## Os adatom on Cu(100)
transition-state theory on PBEsol with r2SCAN+rVV10's prefactor results
remark: the same calculation in r2SCAN+rVV10 missed its lab check on barriers; the prefactor is assumed, and may be tenfold off
Γ_ex per path for adatom exchange with a surface atom at 25 °C: 300 s⁻¹
Γ_ex per path for adatom exchange with a surface atom at 100 °C: 31000 s⁻¹
Γ_ex per path for adatom exchange with a surface atom at 250 °C: 6.2e+06 s⁻¹
Γ_ex per path for adatom exchange with a surface atom at 400 °C: 1.2e+08 s⁻¹

## Ni adatom on Ta(100)
transition-state theory on r2SCAN+rVV10 results
remark: this method missed its lab check on barriers; the prefactor is assumed, and may be tenfold off
Γ_ex per path for adatom exchange with a surface atom at 25 °C: 2.4e-19 s⁻¹
Γ_ex per path for adatom exchange with a surface atom at 100 °C: 4.4e-13 s⁻¹
Γ_ex per path for adatom exchange with a surface atom at 250 °C: 6e-06 s⁻¹
Γ_ex per path for adatom exchange with a surface atom at 400 °C: 0.054 s⁻¹

## a single Cu adatom on Zn(0001)
transition-state theory on PBEsol with r2SCAN+rVV10's prefactor results
remark: the same calculation in r2SCAN+rVV10 missed its lab check on barriers; the prefactor is assumed, and may be tenfold off
Γ_ex per path for adatom exchange with a surface atom at 25 °C: 120000 s⁻¹
Γ_ex per path for adatom exchange with a surface atom at 100 °C: 3.6e+06 s⁻¹
Γ_ex per path for adatom exchange with a surface atom at 250 °C: 1.6e+08 s⁻¹
Γ_ex per path for adatom exchange with a surface atom at 400 °C: 1.4e+09 s⁻¹

## one Ti adatom on strained Pt(111) (ε_xx = ε_yy = +3%)
transition-state theory on PBEsol results
remark: not checked against measurements; the prefactor is assumed, and may be tenfold off
Γ_ex per path for adatom exchange with a surface atom at 25 °C: 0.018 s⁻¹
Γ_ex per path for adatom exchange with a surface atom at 100 °C: 14 s⁻¹
Γ_ex per path for adatom exchange with a surface atom at 250 °C: 28000 s⁻¹
Γ_ex per path for adatom exchange with a surface atom at 400 °C: 1.9e+06 s⁻¹

## single W adatom on Mo(110) with Au in a quarter of its top layer
transition-state theory on PBEsol with r2SCAN+rVV10's prefactor results
remark: not checked against measurements; the adatom is metastable, as it's lower once it enters or rearranges the surface; the added element's arrangement is assumed; the prefactor is assumed, and may be tenfold off
Γ_ex per path for adatom exchange with a surface atom at 25 °C: 0.00057 s⁻¹
Γ_ex per path for adatom exchange with a surface atom at 100 °C: 0.78 s⁻¹
Γ_ex per path for adatom exchange with a surface atom at 250 °C: 3000 s⁻¹
Γ_ex per path for adatom exchange with a surface atom at 400 °C: 280000 s⁻¹

## Nb adatom on W(211)
transition-state theory on PBEsol results
remark: the same calculation in r2SCAN+rVV10 missed its lab check on barriers; the prefactor is assumed, and may be tenfold off
Γ_ex per path for adatom exchange with a surface atom at 25 °C: 8.2e-22 s⁻¹
Γ_ex per path for adatom exchange with a surface atom at 100 °C: 4.5e-15 s⁻¹
Γ_ex per path for adatom exchange with a surface atom at 250 °C: 2.1e-07 s⁻¹
Γ_ex per path for adatom exchange with a surface atom at 400 °C: 0.0038 s⁻¹

## a single Au adatom on Al(100)
transition-state theory on r2SCAN+rVV10 results
remark: this method missed its lab check on barriers; the prefactor is assumed, and may be tenfold off
Γ_ex per path for adatom exchange with a surface atom at 25 °C: 1.3e+06 s⁻¹
Γ_ex per path for adatom exchange with a surface atom at 100 °C: 2.5e+07 s⁻¹
Γ_ex per path for adatom exchange with a surface atom at 250 °C: 7.2e+08 s⁻¹
Γ_ex per path for adatom exchange with a surface atom at 400 °C: 4.6e+09 s⁻¹

## Al adatom on Ag(100)
transition-state theory on RPBE with r2SCAN+rVV10's prefactor results
remark: the same calculation in r2SCAN+rVV10 missed its lab check on barriers; the prefactor is assumed, and may be tenfold off
Γ_ex per path for adatom exchange with a surface atom at 25 °C: 1.7e+09 s⁻¹
Γ_ex per path for adatom exchange with a surface atom at 100 °C: 8.8e+09 s⁻¹
Γ_ex per path for adatom exchange with a surface atom at 250 °C: 5.7e+10 s⁻¹
Γ_ex per path for adatom exchange with a surface atom at 400 °C: 1.6e+11 s⁻¹

## one W adatom on strained Ti(0001) (ε_xx = ε_yy = +3%)
transition-state theory on PBEsol results
remark: not checked against measurements; functionals disagree on its spin; the prefactor is assumed, and may be tenfold off
Γ_ex per path for adatom exchange with a surface atom at 25 °C: 1.5e+09 s⁻¹
Γ_ex per path for adatom exchange with a surface atom at 100 °C: 1e+10 s⁻¹
Γ_ex per path for adatom exchange with a surface atom at 250 °C: 9.5e+10 s⁻¹
Γ_ex per path for adatom exchange with a surface atom at 400 °C: 3.5e+11 s⁻¹

## one Mo adatom on strained Au(111) (ε_xx = ε_yy = +3%)
transition-state theory on RPBE with r2SCAN+rVV10's prefactor results
remark: not checked against measurements; a lower route may have been missed; a lower site may have been missed; the adatom is metastable, as it's lower once it enters or rearranges the surface; functionals disagree on its spin; the prefactor is assumed, and may be tenfold off; only a scale, as the barrier is under 3 kT
Γ_ex per path for adatom exchange with a surface atom at 25 °C: 7.9e+11 s⁻¹
Γ_ex per path for adatom exchange with a surface atom at 100 °C: 9.8e+11 s⁻¹
Γ_ex per path for adatom exchange with a surface atom at 250 °C: 1.3e+12 s⁻¹
Γ_ex per path for adatom exchange with a surface atom at 400 °C: 1.4e+12 s⁻¹